Simulation summary

| crystal | symmetry | system | functional | thermoelectric power at 300 K and a carrier density of 1e+18 cm⁻³ [uV/K] | thermoelectric power at 300 K and a carrier density of 1e+19 cm⁻³ [uV/K] | thermoelectric power at 300 K and a carrier density of 1e+20 cm⁻³ [uV/K] | thermoelectric power at 300 K and a carrier density of 1e+21 cm⁻³ [uV/K] |
|---|---|---|---|---|---|---|---|
| monoclinic Ba3In2P4 | C2/c | p-type carriers | r2SCAN with spin–orbit coupling | 442 | 250 | 99 | 37 |